Computed values

r2SCAN+rVV10 run on monoclinic lithium hafnium iodide (Li2HfI6) (C2, No. 5) finished: volume = 34 Å3/atom
r2SCAN+U run on monoclinic cesium potassium cobalt fluoride (Cs3K2Co2F12) (Pm, No. 6) finished: ΔH_f = -2.6 eV atom⁻¹
r2SCAN meta-GGA run on monoclinic Be5B2F16 (C2, No. 5) finished: ΔH_f = -3.3 eV atom⁻¹
r2SCAN+rVV10 run on tetragonal MgRb2SiS4 (I-42d, No. 122) finished: volume = 24 Å3/atom
r2SCAN+rVV10 run on hexagonal uranium palladium antimonide (UPdSb) (P6_3mc, No. 186) (remark: the magnetic order is undecided) finished: magnetic moment = 0.0 Bohr magnetons per atom
HSE06+D3 run on hexagonal sodium lead fluoride (NaPbF3) (P6_3, No. 173) finished: ΔH_f = -2.5 eV atom⁻¹
r2SCAN meta-GGA run on monoclinic Mg2NI (P2_1/c, No. 14) finished: computed smallest direct band-gap energy E_g,dir = 2.58 eV
DFT (PBE) run on Ru2AlB2 (Cmmm) finished: ρ = 7.80 g/cm^3, decomposition energy ΔE_d (compound minus competing phases) = 110 meV/atom, E_coh = 6.24 eV atom⁻¹, Fermi-level density of states = 0.34 per eV per atom
mBJ run on rhombohedral lithium yttrium phosphide (Li3Y2P3) (R-3m, No. 166) finished: computed mBJ band gap indirectness (E_dir − E_g) = 0.93 eV
r2SCAN+rVV10 run on rhombohedral BiPbTe2Br (R-3m, No. 166) finished: ΔH_f = -0.5 eV atom⁻¹
r2SCAN meta-GGA run on triclinic ruthenium phosphide (RuP3) (P-1, No. 2) finished: ρ = 5.25 g/cm^3, decomposition energy ΔE_d (compound minus competing phases) = 63 meV/atom, E_coh = 4.66 eV atom⁻¹
a learned potential, which relaxed it where DFT didn't run on LaHgAlTe4 (I-4) finished: MLFF-relaxed volume = 31.33 Å3/atom, energy of formation from structural optimisation using only a machine-learning force field = -0.845 eV atom⁻¹, energy above the convex hull after relaxation with a machine-learned potential alone = 98 meV/atom
GW (G0W0 from r2SCAN) run on RbBF4 (F-43m), start: r²SCAN finished: computed band-gap energy = 12.4 eV
r2SCAN meta-GGA run on U2O2Te (P-3m1) finished: largest atomic magnetic moment = 2.16 μB, magnetization = 0.00 T, modulus of the electron spin polarization P(E_F) = 0.0 %, min(E_non-FM) − E_FM = -70 meV per magnetic atom
r2SCAN meta-GGA run on cubic protactinium ruthenium antimonide (PaRuSb) (F-43m, No. 216) finished: volume = 23 Å3/atom
rev-vdW-DF2 run on monoclinic Si3I6Cl2 (C2, No. 5) finished: computed smallest direct band-gap energy E_g,dir = 1.78 eV